## In3Ni2Sr2 in C2/m, monoclinic
r2SCAN results
density of states at the Fermi level: 0.47 per eV per atom

## Mn2Ca2Ge2N in C2/m, monoclinic
r2SCAN results
density of states at the Fermi level: 0.24 per eV per atom

## Ga3W2Ta4C3 in C2/c, monoclinic
r2SCAN results
density of states at the Fermi level: 0.36 per eV per atom

## Sc3SbSe2 in C2/c, monoclinic
r2SCAN results
density of states at the Fermi level: 0.52 per eV per atom

## Al2Ca6N in I4/mmm, tetragonal
r2SCAN results
density of states at the Fermi level: 0.69 per eV per atom

## Zn4Au3MgBa2 in P-4m2, tetragonal
r2SCAN results
density of states at the Fermi level: 0.45 per eV per atom

## GaIn3 in Imm2, orthorhombic
r2SCAN results
density of states at the Fermi level: 0.44 per eV per atom

## Ag2CoSc8 in Cm, monoclinic
r2SCAN results
density of states at the Fermi level: 0.71 per eV per atom